| compound | case | method | remark | energy of the pair of substitutional Ni and a vacancy on Rh sites above the most stable state of Ni there [eV] |
|---|---|---|---|---|
| diffusion of Ni along the coincidence interface between Rh(111) and Ti-terminated TiN(111) | matched at 16:13 surface cells, rotated by 13.9°, TiN strained by -0.4% and -0.4% | RPBE | the same calculation in r2SCAN missed its lab check; an idealized interface; metastable, as the host can rebuild around the defect | 1.37 |